Calculated properties

r2SCAN gives the Co-Ag-Al compound CoAg2Al in P3m1, trigonal (spin polarisation off) (remark: doubtful: it includes the strain energy of another functional's geometry) an energy relative to the ferromagnetically initialized state of 321.9 meV per Co atom.

LDA gives the Au-Co-Sn compound AuCo2Sn in P-6m2, hexagonal (spin polarisation off) (remark: doubtful: it includes the strain energy of another functional's geometry) an energy relative to the ferromagnetically initialized state of 83.50 meV per Co atom.